At the HISS+SOC level, CaGeSeO₆ (space group P312) shows a lowest optical phonon at the zone centre (negative if imaginary) of 196.4 cm⁻¹.
According to LDA, MgPtPd₂ (space group P4/mmm) has a lowest optical phonon at the zone centre (negative if imaginary) of 133.0 cm⁻¹.